First-principles data

[PBEsol] Cd4PbSeTe4 [R3m]: lattice constant a = 4.544 Å, lattice constant c = 58.75 Å, density = 5.909 g/cm³, mean distance to the nearest neighbour = 2.788 Å